Calculated properties

Task: estimate the PW91 result for ZnMn₂Se₄ in Fd3̄m, #227 (+1.5% axial strain along [001] at fixed cross-section).
Answer: net moment 1.13 μB per atom

Q: What does PBE give for GdB5C in P4mm?
A: The net moment is 0.94 μB per atom.

Task: estimate the PBEsol result for Co₂Ag in I4/mmm, #139 (under biaxial strain of -1.2% in the (001) plane).
Answer: net moment 1.06 μB per atom

Task: estimate the TPSS result for chromium nitride in I4/mmm, #139.
Answer: net moment 0.00 μB per atom

Q: What does PBE give for FeCoB₂ in Pmn2₁, #31 ((001) plane strained biaxially by +3%, remaining dimensions unchanged)?
A: The net moment is 0.29 μB per atom.

Task: estimate the PBEsol result for Ca₂AsVO₆ in I4/m, #87 (remark: doubtful: the run may have ended in a false, metastable or unconverged electronic or spin state).
Answer: net moment 0.19 μB per atom

Q: What does LDA+U give for LiMnF₃ in Pm3̄m, #221?
A: The net moment is 0.00 μB per atom.

Task: estimate the PBEsol result for ordered Mn₃Si₀.₅Sn₀.₅C in P4/mmm, #123.
Answer: net moment 0.56 μB per atom

Task: estimate the PBEsol result for L12 Fe₃Ga (under biaxial strain of -0.75% in the (001) plane).
Answer: net moment 1.72 μB per atom

Q: What does PBEsol give for VSnO₄ in Cmmm, #65 (shear strain of +3.6% between the [100] and [001] directions)?
A: The net moment is 0.17 μB per atom.

Task: estimate the vdW-DF-cx result for VHfSSe₃ in P3m1, #156 (moments aligned ferromagnetically).
Answer: net moment 0.17 μB per atom

Task: estimate the vdW-DF result for CrFe3 in R-3m (remark: not the ground state; doubtful).
Answer: net moment 0.92 μB per atom

Q: What does PBE give for Ba₂Mn₃As₂O₂ in I4̄m2, #119 (-2% axial strain in the [110] direction)?
A: The net moment is 0.44 μB per atom.

Q: What does WC give for silver ferrite in R3̄m, #166 (+3% axial strain in the [11̄00] direction)?
A: The net moment is 0.25 μB per atom.

Task: estimate the r2SCAN result for MnCo in Pm-3m.
Answer: net moment 2.02 μB per atom

Task: estimate the PBE+U result for K₄CoSi₂O₇ in P1̄, #2.
Answer: net moment 0.21 μB per atom

Q: What does PBEsol give for PdNi in R3̄m, #166?
A: The net moment is 0.54 μB per atom.

Q: What does r2SCAN give for Sr₄ScMn₂O₉ in Fmm2, #42?
A: The net moment is 0.44 μB per atom.

Q: What does HSEsol give for TiMn₂NbO₈ in Cmmm, #65 (in the TiV₂NbO₈ lattice)?
A: The net moment is 0.58 μB per atom.

Task: estimate the r2SCAN result for a sheet of VOCl (-1% biaxial strain in its plane).
Answer: net moment 0.67 μB per atom

Q: What does PBE+U give for Na₆Fe₂O₅ in P4₂/mnm, #136?
A: The net moment is 0.00 μB per atom.

Q: What does r2SCAN give for CsRb3V2F12 in P-4m2?
A: The net moment is 0.11 μB per atom.

Task: estimate the PBEsol result for a sheet of MnFeP2Se6.
Answer: net moment 0.50 μB per atom

Task: estimate the HSE06 result for elpasolite K₂NaFeF₆.
Answer: net moment 0.50 μB per atom